DFT results

Within DFT-r2SCAN, a (112)-oriented surface of Pd3Se (Cmcm) is found to have an adsorption energy of OH by r2SCAN of 0.53 eV, an adsorption energy of OOH by r2SCAN of 3.87 eV and an adsorption energy of OH less that of OOH by r2SCAN of -3.343 eV.